Computed values

| formula | space group | functional | smallest cell that fits AlN(0001) within 2% [Å²] | strain at the best simple match to AlN(0001) [%] |
|---|---|---|---|---|
| Ti5N2 | #15 | DFT (r2SCAN) | 201 | 8.5 |
| TiW7 | #123 | DFT (r2SCAN) | 134 | 14.9 |